Simulation summary

Calculations on the reaction O-WCl4* + H2O2 → O-WCl3(OOH)* + HCl (co-reactant's ligand exchange; following O-H* + WCl5 → O-WCl4* + HCl; the grafted W is bonded to one O and one OH of the surface) on α-cristobalite SiO2(101) terminated by 4.9 non-geminal single silanol groups per nm² (A = 1.63 nm² per surface cell) with transition-state theory on rev-vdW-DF2//r2SCAN+rVV10 (remark: r2SCAN+rVV10 missed its lab check on barriers; a lower path may exist; the saddle may be that of another motion) yield a log rate (base 10, s⁻¹ per free site) with the gas at 1 Torr as the initial state, at 300 °C of 4.8, a log rate (base 10, s⁻¹ per free site) with the gas at 1 Torr as the initial state, at 400 °C of 4.5, a log k (base 10, s⁻¹) referenced to the adsorbed state, T = 100 °C of 2.3, a log k (base 10, s⁻¹) referenced to the adsorbed state, T = 200 °C of 4.8, a log k (base 10, s⁻¹) referenced to the adsorbed state, T = 300 °C of 6.4 and a log k (base 10, s⁻¹) referenced to the adsorbed state, T = 400 °C of 7.5.